DFT results

When CsYbBr₃ (Pm3̄m) is calculated with r2SCAN+rVV10, the rate of change of the band gap with pressure is 99.9 meV/GPa, the theoretical slope of Eg versus the natural logarithm of volume is -2.55 eV, the theoretical direct band gap deformation potential ∂Eg,dir/∂ln V is -2.55 eV and the incompressibility K is 25.5 GPa.
We ran r2SCAN+U on CuHg(SeO3)2 (P21/c) and found that its principal component of the electric field gradient at the copper site is -14.4 ×10²¹ V/m², its asymmetry parameter η of the Cu EFG tensor is 0.26, its absolute value of the nuclear quadrupole coupling constant of copper is 76.9 MHz and its Cu NQR frequency ν_NQR (highest line) is 38.9 MHz.
We ran r2SCAN+rVV10 on Ra2PCl (R-3m) and found that its nearest-neighbour Ra–P distance is 3.27 Å and its nearest-neighbour Ra–Cl distance is 3.47 Å.
We ran r2SCAN+rVV10 on Ba₂GaN (Pnma) and found that its intraband plasma frequency is 1.53 eV, its square root of the mean-square Fermi velocity is 2.65 ×10⁵ m/s, its ρ0λ product is 59.9 ×10⁻¹⁶ Ω m², its minimum unscreened plasma frequency is 1.30 eV, its largest principal value of ωp is 1.89 eV and its electrical resistivity times electron mean free path (ρ·λ) for transport along the best axis is 41.6 ×10⁻¹⁶ Ω m².
When La₄FeAl (P1̄) is calculated with DFT (r2SCAN), the V/N is 30 Å³/atom.
When Cs₃Pd₂Cl₇ (I4/mmm) is calculated with r2SCAN+rVV10, the me* (∥ ab) is 1.0 m₀ and the electron effective mass along the c axis is 19 m₀.
When NbRuIrZn (F4̄3m) is calculated with DFT (r2SCAN), the incompressibility is 253 GPa.
When MgAl₂TiO₆ (R3) is calculated with DFT (r2SCAN), the K/G is 1.84, the longitudinal acoustic velocity is 9.70 km s⁻¹, the transverse elastic wave velocity vt is 5.44 km s⁻¹, the Debye velocity is 6.06 km s⁻¹, the ΘD is 859 K and the theoretical minimum κL is 2.6 W/m-K.
We ran r2SCAN+U on Cu₂CoO₄ (Fd3̄m) and found that its PDOS(EF) of copper 3d orbitals per eV per atom of Cu is 0.024, its PDOS(EF) of cobalt 3d orbitals per eV per atom of Co is 0.044 and its PDOS(EF) of oxygen 2p orbitals per eV per atom of O is 0.022.
When Sc₄InSiN₂ (P6̄m2) is calculated with DFT (r2SCAN), the V/N is 16 Å³/atom.
When Na₄YSc₃Se₈ (R3̄m) is calculated with r2SCAN shifted to the HSE06 gap, the theoretical excess of the optical onset over the energy gap is 0.71 eV, the threshold energy for direct absorption of 10 per micrometer is 3.14 eV, the direct optical absorption coefficient α at λ = 589 nm is 0.00 per μm and the ideal solar cell efficiency η (thickness L = 0.5 μm, direct absorption) is 5.4 %.
We ran DFT (r2SCAN) on V₅GeSi₂ (I4/mcm) and found that its E_form is -0.5 eV per atom.
We ran r2SCAN+U on Bi₂₅FeO₃₉ (P1) and found that its net spin moment is 0.1 μ_B/atom.
We ran DFT (r2SCAN) on Sr8Mg2Ag (C2/m) and found that its nearest-neighbour Sr–Ag distance is 3.27 Å and its nearest-neighbour Sr–Mg distance is 3.56 Å.
When C₁₄H₈Cl₂O₂ (P2/c) is calculated with r2SCAN+rVV10, the hole effective mass along [010] is 9.8 m₀ and the hole effective mass along the a axis is 14 m₀.
When KNaHfBr6 (P-31c) is calculated with r2SCAN+rVV10, the Bader partial charge averaged over K sites is 0.86 e, the Bader partial charge averaged over Na sites is 0.87 e, the Bader partial charge averaged over Hf sites is 2.35 e and the Bader partial charge averaged over Br sites is -0.68 e.
We ran DFT (r2SCAN) on TiV₂Mo₃B₄ (Amm2) and found that its titanium 3d occupation number per atom is 2.9, its band center ε_3d − EF of occupied Ti states is -2.43 eV, its vanadium 3d occupation number per atom is 3.8, its band center ε_3d − EF of occupied V states is -2.24 eV, its molybdenum 4d occupation number per atom is 5.2 and its band center ε_4d − EF of occupied Mo states is -3.47 eV.
We ran DFT (r2SCAN) on SrRh(PO₄)₂ (C2/m) and found that its principal component of the electric field gradient at the strontium site is -9.29 ×10²¹ V/m², its asymmetry parameter η of the Sr EFG tensor is 0.22, its absolute value of the nuclear quadrupole coupling constant of strontium is 68.5 MHz, its Sr NQR frequency ν_NQR (highest line) is 11.4 MHz, its principal component of the electric field gradient at the rhodium site is -15.0 ×10²¹ V/m² and its asymmetry parameter η of the Rh EFG tensor is 0.62.
We ran r2SCAN+rVV10 on Ca(AsF₆)₂ (calcium hexafluoroarsenate) (P4̄m2) and found that its effective mass of holes in the a–b plane is 8.5 m₀ and its effective hole mass along the crystallographic c axis is 3.9 m₀.
When Ca₂RhCu₃Ga₄ (P4̄m2) is calculated with DFT (r2SCAN), the E_form is -0.4 eV per atom.
We ran DFT (r2SCAN) on CaEuAuAs (F-43m) and found that its absolute local spin moment on Eu including SOC is 6.79 Bohr magnetons and its total ms (with SOC) is 6.97 μB per formula unit.
We ran DFT (r2SCAN) on Hf₂VAl₃ (P6₃/mmc) and found that its absolute local spin moment on Hf including SOC is 0.18 Bohr magnetons, its absolute local spin moment on V including SOC is 2.04 Bohr magnetons and its total ms (with SOC) is 2.05 μB per formula unit.
We ran DFT (r2SCAN) on CaTiRh (P4/nmm) and found that its optical absorption per unit volume of a small spherical particle in water between 400 and 700 nm is 17 μm²/μm³ and its optical absorption per unit volume of a small spherical particle in water between 700 and 1350 nm is 5.5 μm²/μm³.
When ErPt (Pnma) is calculated with DFT (r2SCAN), the ρλ figure of merit along the worst transport axis is 23.0 ×10⁻¹⁶ Ω m².
When HfIn2 (Pnma) is calculated with DFT (r2SCAN), the density of states at the Fermi energy including spin-orbit interaction is 0.32 per eV per atom.
We ran DFT (r2SCAN) on Sr₂ZrGeO₆ (Fm3̄m) and found that its splitting of the top two valence bands is 0.00 eV.
We ran DFT (r2SCAN) on SrLaON (P4/mmm) and found that its nearest-neighbour La–N distance is 2.61 Å and its nearest-neighbour Sr–O distance is 2.61 Å.
We ran r2SCAN+rVV10 on Sr₆BiP₂I₃ (C2/m) and found that its principal component of the electric field gradient at the bismuth site is 13.7 ×10²¹ V/m², its asymmetry parameter η of the Bi EFG tensor is 0.96, its absolute value of the nuclear quadrupole coupling constant of bismuth is 140 MHz, its Bi NQR frequency ν_NQR (highest line) is 21.4 MHz, its principal component of the electric field gradient at the phosphorus site is 1.44 ×10²¹ V/m² and its asymmetry parameter η of the P EFG tensor is 0.60.
When MgHg₄Te₅ (I4̄m2) is calculated with r2SCAN+rVV10, the effective mass of holes in the a–b plane is 0.49 m₀ and the effective hole mass along the crystallographic c axis is 0.74 m₀.
When cubic SrMn₇O₁₂ is calculated with hybrid DFT (HSE06), the magnitude of the largest Mn magnetic moment within atomic spheres is 3.44 Bohr magnetons.
When K2TeO2F4 (I4/m) is calculated with DFT (r2SCAN), the potassium 3p occupation number per atom is 6.0, the occupied K 3p band centre relative to the VBM is -10.61 eV, the tellurium 5s occupation number per atom is 0.7, the occupied Te 5s band centre relative to the VBM is -8.89 eV, the tellurium 5p occupation number per atom is 1.2 and the occupied Te 5p band centre relative to the VBM is -5.19 eV.
We ran r2SCAN shifted to the HSE06 gap on LaGdZn₂As₂O₂ (P4mm) and found that its ordinary index no at 589 nm (E ⊥ c) is 3.41 and its refractive index nc at 589 nm is 3.12.